Calculations on polar Pca2₁ Hf0.5Zr0.5O2 with cation-site fractions of 6.25% Ge and 6.25% Ce (unstressed, disorder represented by a single Hf14Zr14Ge2Ce2O64 quasirandom cell) with HSE (remark: not checked against measurements) yield a lattice constant a of 5.310 Å, a unit-cell parameter b of 5.057 Å and a c-axis length of 5.079 Å.

Calculations on polar o-Hf0.5Zr0.5O2 with 18.8% of the cations replaced by Tb and 4.69% of the O sites left vacant as compensation (unstressed, disorder represented by a single Hf13Zr13Tb6O61 quasirandom cell) with r2SCAN+rVV10 (remark: not checked against measurements; the polar phase is strongly distorted; a more distorted form of the stress-free polar phase is lower) yield a lattice constant a of 5.246 Å, a unit-cell parameter b of 5.136 Å and a c-axis length of 5.144 Å.

Calculations on magnesium and zirconium co-doped GaN, hexagonal BN-like polymorph with planarity enforced, 16.7% and 16.7% of cation sites respectively (lattice-matched in plane to wurtzite (0001), biaxially strained by +2%, one SQS supercell (Ga32Mg8Zr8N48)) with GGA-PBEsol (remark: not checked against measurements) yield a lattice constant a of 3.355 Å and a c-axis length of 4.748 Å.

With r2SCAN+rVV10, we obtain for rocksalt AlN co-doped with 2.08% Ca on the cation sublattice and 2.08% O on the anion sublattice (unstressed, disorder represented by a single Al47CaN47O quasirandom cell) (remark: not checked against measurements) a lattice constant a of 4.054 Å.

Calculations on AlN in the NaCl (B1) structure containing 12.5% beryllium and 12.5% tin on the metal sites (unstressed, disorder represented by a single Al36Be6Sn6N48 quasirandom cell) with GGA-PBEsol (remark: not checked against measurements) yield a lattice constant a of 4.123 Å.

Calculations on nonpolar layered hexagonal Al0.75Sc0.25N with its layers held flat and silicon substituting for 2.08% of the cations and carbon for 2.08% of the anions (unstressed, disorder represented by a single Al35Sc12SiCN47 quasirandom cell) with r²SCAN (remark: not checked against measurements) yield a lattice constant a of 3.392 Å and a c-axis length of 4.272 Å.

With GGA-PBEsol, we obtain for Y-doped rocksalt ZnO with Y on 12.5% of cation sites and charge-compensating cation vacancies on 6.25% (unstressed, disorder represented by a single Zn39Y6O48 quasirandom cell) (remark: not checked against measurements) a lattice constant a of 4.347 Å.

Calculations on magnesium and tin co-doped AlN, hexagonal BN-like polymorph with planarity enforced, 8.33% and 8.33% of cation sites respectively (unstressed, disorder represented by a single Al40Mg4Sn4N48 quasirandom cell) with LDA (remark: not checked against measurements) yield a lattice constant a of 3.325 Å and a c-axis length of 4.211 Å.

Calculations on zinc and zirconium co-doped AlN, hexagonal BN-like polymorph with planarity enforced, 16.7% and 16.7% of cation sites respectively (lattice-matched in plane to wurtzite (0001), biaxially strained by -1%, one SQS supercell (Al32Zn8Zr8N48)) with LDA (remark: not checked against measurements) yield a lattice constant a of 3.168 Å and a c-axis length of 4.641 Å.

With LDA, we obtain for wurtzite ZnO with Ce on 4.17% of the cation sites and compensating vacancies on 4.17% of the cation sites (stress-free, one quasi-random Zn44Ce2O48 cell) (remark: not checked against measurements) a lattice constant a of 3.179 Å and a c-axis length of 5.183 Å.

With GGA-PBEsol, we obtain for perovskite (BaTiO3)_8 containing 4 Ba-site Nd and 4 Ti-site Al (stress-free SQS, single configuration, sp. gr. Cc, pseudocubic c ≥ b ≥ a) (remark: not checked against measurements) an a of 3.863 Å, a b lattice parameter of 3.863 Å, a cell length c of 3.871 Å, a volume per f.u. of 57.77 Å³, an average cation–anion–cation bond angle between linked octahedra of 169.4 deg and a maximum deviation of the cell angles from 90° of 0.2 deg.

With GGA-PBEsol, we obtain for TiO2 (anatase, 16 f.u.) with Ti partially replaced by 1 In and 1 Ta (lowest-energy configuration found, zero stress, space group Pm, axes of the ideal anatase cell with a ≤ b) (remark: not checked against measurements) an a of 3.785 Å, a b lattice parameter of 3.795 Å, a cell length c of 9.722 Å, a volume per f.u. of 34.91 Å³ and a maximum deviation of the cell angles from 90° of 0.1 deg.

Calculations on zinc blende AlN with Mg on 16.7% of the cation sites and Ge on 16.7% of the cation sites (stress-free, one quasi-random Al32Mg8Ge8N48 cell) with GGA-PBEsol (remark: not checked against measurements) yield a lattice constant a of 4.437 Å.

Calculations on rock salt ZnO with Na on 4.17% of the cation sites and Ga on 4.17% of the cation sites (stress-free, one quasi-random Zn44Na2Ga2O48 cell) with r²SCAN (remark: not checked against measurements) yield a lattice constant a of 4.273 Å.

Calculations on sodium and aluminum co-doped zinc blende ZnO, 25 at.% Na and 25 at.% Al on the cation sublattice (unstressed, disorder represented by a single Zn24Na12Al12O48 quasirandom cell) with LDA (remark: not checked against measurements) yield a lattice constant a of 4.527 Å.

Calculations on rutile-phase TiO2 containing 2 Y in place of Ti and 1 vacant O site per 8 formula units (most stable configuration found, (101)-oriented film pseudomorphic on IrO2, P1 symmetry, axes of the ideal rutile cell) with LDA (remark: not checked against measurements; the rutile cell is partly reconstructed; the film keeps a shear from its dopants' order) yield an a of 4.616 Å, a b lattice parameter of 4.447 Å and a cell length c of 3.179 Å.